DFT results

Q: What does r²SCAN on HSE06 geometries give for a complex of Nb at the Zr position and an O monovacancy (NbZr–VO) in monoclinic zirconia (P2_1/c) (charge +2, spin 1/2, on the O site with 3 Zr at a mean 2.09 Å, about C1 symmetry)?
A: The net spin on all the Nb atoms is 0.64 electrons, the net spin on all the O atoms is 0.24 electrons and the net spin on all the Zr atoms is 0.12 electrons.